First-principles data

Compound; Symmetry; Method; Volume [Å³/atom]
tetragonal ThPt₂; I4/mmm; PET-MAD-S 1.6 (machine-learned potential); 21.1
Ta5Ru6Pt; Immm; DFT-PBEsol; 15.3